DFT results

Q: What does optB88-vdW//rev-vdW-DF2 give for IrCl3/IrSi(011) (b < a < c setting, Si-terminated) with 8.3 I/nm² preadsorbed (1.57 nm² cell) (remark: the same calculation in rev-vdW-DF2 missed its lab check on clean surfaces; the layer rearranges into a higher form than its reference, and a lower one may exist; it may split as it lands; a bond is so stretched that an adsorbate may be little more than its pieces; an adsorbed state may be short-lived; the clean surface was searched harder than the layer)?
A: The adsorption energy penalty vs. the clean surface (positive = weaker binding) is 2.40 eV.

Q: What does optB88-vdW//rev-vdW-DF2 give for HCN on the Si-precovered (14.5 atoms nm⁻²), Si-terminated tetragonal WSi2(112) surface (1.24 nm² cell) (remark: the same calculation in rev-vdW-DF2 missed its lab check on clean surfaces; an adsorbed state may be short-lived; the surface itself rearranges; the search may have missed a lower arrangement of the layer)?
A: The adsorption energy penalty vs. the clean surface (positive = weaker binding) is -0.17 eV.

Task: estimate the RPBE//rev-vdW-DF2 result for CH3CHOH on Cp-precovered Ru(0001) (1.9 Cp/nm²) (1.59 nm² cell) (remark: the same calculation in rev-vdW-DF2 missed its lab check on clean surfaces; the clean surface's cell may differ in width).
Answer: adsorption energy penalty vs. the clean surface (positive = weaker binding) 0.32 eV

Task: estimate the rev-vdW-DF2 result for AlH(CH3)2 adsorbed on Al/Ni-terminated NiAl(110) precovered with 2.4 dmap per nm² (1.64 nm² cell, dmap: 1-dimethylamino-2-propoxide) (remark: this method missed its lab check on clean surfaces; the layer rearranges into a higher form than its reference, and a lower one may exist; an adsorbed state may be short-lived; the layer has a lower arrangement that the search missed; the clean surface's cell may differ in width; it binds differently on the clean surface).
Answer: adsorption energy penalty vs. the clean surface (positive = weaker binding) 0.11 eV

Task: estimate the r2SCAN+rVV10//rev-vdW-DF2 result for IrCl(CO)3 adsorbed on Ir(111) precovered with 6.8 Cl per nm² (1.03 nm² cell) (remark: the same calculation in rev-vdW-DF2 missed its lab check on clean surfaces; it may split as it lands).
Answer: adsorption energy penalty vs. the clean surface (positive = weaker binding) 1.91 eV

Task: estimate the optB88-vdW//rev-vdW-DF2 result for TaI5 on Al-terminated Al3Ta(110) with a preadsorbed CH3 density of 7.2 × 10¹⁴ cm⁻² (1.4 nm² cell) (remark: the same calculation in rev-vdW-DF2 missed its lab check on clean surfaces; an adsorbed state may be short-lived; the layer has a lower arrangement that the search missed; it binds differently on the clean surface).
Answer: adsorption energy penalty vs. the clean surface (positive = weaker binding) 1.88 eV

Task: estimate the RPBE//rev-vdW-DF2 result for H2O adsorbed on Rh(111) precovered with 1.9 (EtCp) per nm² (1.57 nm² cell) (remark: the same calculation in rev-vdW-DF2 missed its lab check on clean surfaces; the clean surface's cell may differ in width; it binds differently on the clean surface).
Answer: adsorption energy penalty vs. the clean surface (positive = weaker binding) -0.02 eV

Task: estimate the r2SCAN+rVV10//rev-vdW-DF2 result for Rh(CH2CHCH) on Al/Rh-terminated RhAl(110) with 11.9 preadsorbed Al atoms/nm² (1.01 nm² cell) (remark: the same calculation in rev-vdW-DF2 missed its lab check on clean surfaces; it binds differently on the clean surface).
Answer: adsorption energy penalty vs. the clean surface (positive = weaker binding) -2.69 eV

Q: What does rev-vdW-DF2 give for SiH3N(CH3)2 on Si-terminated NbSi2(10-12) with a preadsorbed CH3 density of 7.8 × 10¹⁴ cm⁻² (1.53 nm² cell) (remark: this method missed its lab check on clean surfaces; the surface itself rearranges; an adsorbed state may be short-lived; it may split as it lands; may include a further rebuilding of the surface; it binds differently on the clean surface)?
A: The adsorption energy penalty vs. the clean surface (positive = weaker binding) is 1.35 eV.

Task: estimate the rev-vdW-DF2 result for (CH3)3CNH2 adsorbed on Mo(110) with a precoverage of 1.7 C6H6 nm⁻² (1.75 nm² cell) (remark: this method missed its lab check on clean surfaces; the clean surface's cell may differ in width).
Answer: adsorption energy penalty vs. the clean surface (positive = weaker binding) 0.20 eV

Q: What does RPBE//rev-vdW-DF2 give for SiH3CH3 adsorbed on Si-terminated Mo3Si(110) precovered with 17.7 F per nm² (1.35 nm² cell) (remark: the same calculation in rev-vdW-DF2 missed its lab check on clean surfaces; the surface itself rearranges; it binds differently on the clean surface)?
A: The adsorption energy penalty vs. the clean surface (positive = weaker binding) is 0.87 eV.

Q: What does RPBE//rev-vdW-DF2 give for SiH3SiH2 adsorbed on Ni-terminated δ-Ni2Si(100) (axes b < a < c) precovered with 22.9 Ni per nm² (1.05 nm² cell) (remark: the same calculation in rev-vdW-DF2 missed its lab check on clean surfaces; a pose with a barely broken bond is lower; an adsorbed state may be short-lived; a bond is so stretched that an adsorbate may be little more than its pieces)?
A: The adsorption energy penalty vs. the clean surface (positive = weaker binding) is -0.03 eV.

Q: What does optB88-vdW//rev-vdW-DF2 give for Al(CH3)3 adsorbed on Al/Sc-terminated Al3Sc(111) precovered with 2.5 (MeCp) per nm² (2.03 nm² cell) (remark: the same calculation in rev-vdW-DF2 missed its lab check on clean surfaces; the surface itself rearranges; may include a further rebuilding of the surface; the clean surface's cell may differ in width; it binds differently on the clean surface)?
A: The adsorption energy penalty vs. the clean surface (positive = weaker binding) is 0.31 eV.

Q: What does r2SCAN+rVV10//rev-vdW-DF2 give for Si2H6 on the Si-terminated TiSi2(111) slab (Strukturbericht C54, initial I adatom density 5.9 per nm²) (1.36 nm² cell) (remark: the same calculation in rev-vdW-DF2 missed its lab check on clean surfaces; an adsorbed state may be short-lived; the layer has a lower arrangement that the search missed; it binds differently on the clean surface)?
A: The adsorption energy penalty vs. the clean surface (positive = weaker binding) is 0.28 eV.

Q: What does rev-vdW-DF2 give for TiCl4 adsorbed on Al-terminated Al3Ti(110) precovered with 10.0 Cl per nm² (1.4 nm² cell) (remark: this method missed its lab check on clean surfaces; the surface itself rearranges; an adsorbed state may be short-lived; the layer has a lower arrangement that the search missed; may include a further rebuilding of the surface; it binds differently on the clean surface)?
A: The adsorption energy penalty vs. the clean surface (positive = weaker binding) is 1.95 eV.

Q: What does RPBE//rev-vdW-DF2 give for MoO2Br2 adsorbed on Si-terminated tetragonal MoSi2(112) precovered with 5.6 I per nm² (1.24 nm² cell) (remark: the same calculation in rev-vdW-DF2 missed its lab check on clean surfaces; the surface itself rearranges; the layer rearranges into a higher form than its reference, and a lower one may exist; an adsorbed state may be short-lived; the search may have missed a lower arrangement of the layer)?
A: The adsorption energy penalty vs. the clean surface (positive = weaker binding) is 1.95 eV.

Task: estimate the RPBE//rev-vdW-DF2 result for SiH3CH3 adsorbed on Co/Si-terminated CoSi(100) precovered with 6.8 CH3 per nm² (1.17 nm² cell) (remark: the same calculation in rev-vdW-DF2 missed its lab check on clean surfaces; it may split as it lands).
Answer: adsorption energy penalty vs. the clean surface (positive = weaker binding) 1.19 eV

Task: estimate the r2SCAN+rVV10//rev-vdW-DF2 result for Cu(hfac)(cod) adsorbed on Al-terminated θ-CuAl2(001) precovered with 15.9 Al per nm² (1.83 nm² cell, cod: 1,5-cyclooctadiene, hfac: hexafluoroacetylacetonate) (remark: the same calculation in rev-vdW-DF2 missed its lab check on clean surfaces; the surface itself rearranges; a bond is so stretched that an adsorbate may be little more than its pieces; an adsorbed state may be short-lived; it may split as it lands; the clean surface was searched harder than the layer).
Answer: adsorption energy penalty vs. the clean surface (positive = weaker binding) 0.19 eV

Q: What does rev-vdW-DF2 give for Co(acac)2 adsorbed on Si-terminated CoSi2(111) precovered with 4.7 I per nm² (1.49 nm² cell, acac: acetylacetonate) (remark: this method missed its lab check on clean surfaces; it binds differently on the clean surface)?
A: The adsorption energy penalty vs. the clean surface (positive = weaker binding) is 1.11 eV.

Q: What does optB88-vdW//rev-vdW-DF2 give for Pt(CH3)3Cp adsorbed on Si-terminated PtSi(011) (axes b < a < c) precovered with 5.7 Cl per nm² (1.58 nm² cell) (remark: the same calculation in rev-vdW-DF2 missed its lab check on clean surfaces; it binds differently on the clean surface)?
A: The adsorption energy penalty vs. the clean surface (positive = weaker binding) is 0.31 eV.

Task: estimate the optB88-vdW//rev-vdW-DF2 result for TaI5* on TaSi2(10-12) (Si-terminated) with 6.5 I per nm² pre-adsorbed (1.53 nm² cell) (remark: the same calculation in rev-vdW-DF2 missed its lab check on clean surfaces; the surface itself rearranges; an adsorbed state may be short-lived; it may split as it lands; the search may have missed a lower arrangement of the layer; the clean surface was searched harder than the layer; it binds differently on the clean surface).
Answer: adsorption energy penalty vs. the clean surface (positive = weaker binding) 1.67 eV

Task: estimate the RPBE//rev-vdW-DF2 result for Co(CO)3(NO) adsorbed on Al/Co-terminated CoAl(110) precovered with 4.4 CO per nm² (0.91 nm² cell) (remark: the same calculation in rev-vdW-DF2 missed its lab check on clean surfaces; an adsorbed state may be short-lived).
Answer: adsorption energy penalty vs. the clean surface (positive = weaker binding) 0.56 eV

Task: estimate the r2SCAN+rVV10//rev-vdW-DF2 result for Ti(CH3)Cl3 adsorbed on Al-terminated γ-TiAl(110) precovered with 6.6 C2H5 per nm² (1.37 nm² cell) (remark: the same calculation in rev-vdW-DF2 missed its lab check on clean surfaces; the surface itself rearranges; an adsorbed state may be short-lived; may include a further rebuilding of the surface; the slab's lower magnetic state isn't used; it binds differently on the clean surface).
Answer: adsorption energy penalty vs. the clean surface (positive = weaker binding) 2.03 eV

Q: What does rev-vdW-DF2 give for Ni(CO)4 adsorbed on Ni/Si-terminated NiSi(111) precovered with 3.5 CH3 per nm² (1.16 nm² cell) (remark: this method missed its lab check on clean surfaces; an adsorbed state may be short-lived; it binds differently on the clean surface)?
A: The adsorption energy penalty vs. the clean surface (positive = weaker binding) is 0.78 eV.